crystal & case & functional & remark & C_Q (e²qQ/h) of ⁷¹Ga [MHz] \\
\hline
a-InGaZnO$_{4}$ cooled at a rate of 270 × 10¹² K/s & Ga atom (bonded to 5 O; 3.70 Å from the defect) at an O vacancy (charge 0; the missing O was bonded to 1 In and 3 Zn; nearest metals In at 1.4 Å, Zn at 1.7 Å, Zn at 2.1 Å, Zn at 2.4 Å and Ga at 3.7 Å) & HSE06 on r2SCAN geometries & such values missed their lab check; a learned potential made the glass & -21.3 \\